Simulation summary

Fe3CoPt4 in C2/m, No. 12 by EAM (force field) => lowest zone-center optical phonon frequency (negative if imaginary) 49.78 cm-1
NaGa4 in I4/mmm, No. 139, -0.5% uniaxial strain along [001] by DFT (PBEsol) => lowest zone-center optical phonon frequency (negative if imaginary) 55.93 cm-1
CsCl-type LiHg, -1.5% uniaxial strain along [110] by PET-OMat-S (machine-learned potential) => lowest zone-center optical phonon frequency (negative if imaginary) 239.2 cm-1
ScCu2 in I4/mmm, No. 139, -0.8% biaxial strain in the (001) plane by PET-MAD-S 1.6 (machine-learned potential) => lowest zone-center optical phonon frequency (negative if imaginary) 163.1 cm-1